{"compound": "BiTlNa2I6", "space_group": "R3", "system": "neutral I vacancy (site 1 of 2), 30-atom supercell", "method": "r²SCAN", "mean outward displacement of first-shell atoms from the defect site [Å]": 0.153, "max. displacement of host atoms [Å]": 0.364}
{"compound": "PtKCsTe2", "space_group": "Imm2", "method": "PET-OMat-S (machine-learned potential)", "bulk modulus [GPa]": 21}
{"compound": "RbK5Br6", "space_group": "Cm", "method": "HSE", "shear modulus (VRH average) [GPa]": 7.00, "modulus of elasticity (Hill average) [GPa]": 17.94, "formation energy referenced to the R3m phases of RbBr and KBr [meV/atom]": 0.694, "Hill-averaged Poisson ratio": 0.281, "longitudinal sound velocity vl (polycrystalline) [km s⁻¹]": 2.884, "vt (polycrystal) [km s⁻¹]": 1.591}
{"compound": "PbSi5Ge6", "space_group": "P3m1", "system": "As substituting for Ge (site 2 of 6), 1 in 18", "method": "DFT-LDA", "density of states N(E) averaged over approximately EF ± 0.4 eV [states/eV per atom]": 0.206}
{"compound": "RhLa2As2(11-20) surface", "space_group": "P63/mmc", "system": "8.5 Å slab", "method": "rev-vdW-DF2", "remark": "doubtful: it includes the strain energy of another functional's geometry", "surface energy per unit area [J/m²]": 1.3}
{"compound": "wurtzite indium nitride", "space_group": "P63mc", "system": "In-site Ag, 1 out of 18", "method": "optB88-vdW", "total spin moment per cell [μ_B]": 2.001, "maximum site-projected spin moment [μ_B]": 0.366}
{"compound": "stannite SnHgCu2Te4", "system": "Te-site Se, 1 out of 16", "method": "optB88-vdW", "remark": "doubtful: it includes the strain energy of another functional's geometry", "substitution energy E_sub [eV]": -0.2}
{"compound": "AlIn6Sb7", "space_group": "Imm2", "method": "mBEEF", "computed occupied-unoccupied gap [eV]": 0.016}